Computed values

When Ca$_{2}$BaTe$_{3}$ (P$\bar{3}$m1) is calculated with r2SCAN+rVV10, the n-type DOS effective mass is 0.96 mₑ, the electron effective density of states (Nc) at 300 K is 2.4e+19 per cm³, the energy separation between the two lowest conduction bands is 1.36 eV, the effective mass of holes is 0.56 mₑ, the valence band DOS mass is 0.55 mₑ and the hole effective density of states (Nv) at 300 K is 1e+19 per cm³.
When C$_{10}$H$_{4}$F$_{2}$ (P2$_{1}$/c) is calculated with r2SCAN+rVV10, the n-type DOS effective mass is 2.1 mₑ, the electron effective density of states (Nc) at 300 K is 7.7e+19 per cm³, the energy separation between the two lowest conduction bands is 0.03 eV, the effective mass of holes is 8.1 mₑ, the valence band DOS mass is 7.6 mₑ and the hole effective density of states (Nv) at 300 K is 5.3e+20 per cm³.